Calculated properties

AlRuMgB$_6$ [Pbam, #55] / DFT (r2SCAN) / magnetic moment 0.0 μ_B/atom
AgCd2InS4 [I-4], (102) surface / r²SCAN+rVV10 / surface energy per unit area 0.6 J/m²